Calculated properties

compound	space group	system	method	remark	work function [eV]
NbW$_{2}$S$_{3}$Te$_{3}$	Cm, #8	two-dimensional crystal, 2-layer	HSE06	doubtful	5.1
Sc$_{3}$RuPt$_{2}$	P4/mmm, #123	(110) slab, 9.3 Å thick	optPBE-vdW	-	4.1
Ta$_{2}$W	I4/mmm, #139	(001) slab, 4.9 Å thick	HSE06	doubtful	3.5
Ta$_{5}$W$_{4}$Pt	P4/mmm, #123	(110) slab, 4.6 Å thick	PBEsol	-	4.7
CsRbTlBi	Imm2	(010) surface, 9.4 Å film	GAM	-	2.6
Pd$_{5}$Zn$_{6}$	C2/m, #12	(010) slab, 12.8 Å thick	r2SCAN+D3(BJ)	-	4.5
Ba$_{8}$Ca	I4/mmm, #139	(100) slab, 6.4 Å thick	r2SCAN	-	2.4
SrCaPtAl	R3m, #160	(11$\bar{2}$0) slab, 10.8 Å thick	HSE06	-	3.1
HfZr3S6	C2/m	(010) surface, 21.3 Å film	optB88-vdW	-	4.3
CuInSn	-	thin film exposing the (101) face, t$_{film}$ ≈ 11 Å, surface ∥ parent {111}_cubic	LDA	-	4.4
MgScPt	Pnma, #62	(001) slab, 8.3 Å thick	r2SCAN	-	3.4
VIrAl$_{2}$	Fm$\bar{3}$m, #225	(110) slab, 6.4 Å thick	PBEsol	-	4.7